Calculated properties

Calculations on interstitial H in amorphous In-Sn oxide (In:Sn = 5:1) (Fermi level at the conduction band minimum, against ½H2) with DD-PBE0 (remark: a learned potential made the glass; the activation energy is too high, to judge by measurements on In-Ga-Zn oxides) yield a standard deviation over samples of the minimum E_form plus long-range migration barrier, charge state +1 of 0.07 eV. Calculations on interstitial H in amorphous In-Ga-O with an In/Ga atomic ratio of 1/1 (E_F at the CBM, referenced to ½H2) with DD-PBE0 (remark: a learned potential made the glass; the activation energy is too high, to judge by measurements) yield a standard deviation over samples of the minimum E_form plus long-range migration barrier, charge state +1 of 0.13 eV. With HSE06, we obtain for interstitial hydrogen in amorphous Ga2O3 (E_F at the CBM, referenced to ½H2) (remark: a learned potential made the glass; the activation energy is too high, to judge by measurements) a standard deviation over samples of the minimum E_form plus long-range migration barrier, charge state +1 of 0.13 eV.